RPBE predicts that adsorbed Zn cluster of size n = 5 on Ta(110) (lowest form found, unreacted with the surface) (remark: the same calculation in r2SCAN+rVV10 missed its lab check) has an energy gain per atom on clustering of isolated adatoms (positive if clustering is favorable) of 0.01 eV, an energy to remove one atom from the cluster as an isolated adatom of -0.03 eV, an energy per atom above the bulk-metal reference of -0.45 eV, an energy released per atom on forming the adsorbed cluster from free gas-phase atoms (positive if exothermic) of 1.19 eV and a reaction energy for dissociation into adsorbed fragments of 3 and 2 atoms of 0.05 eV.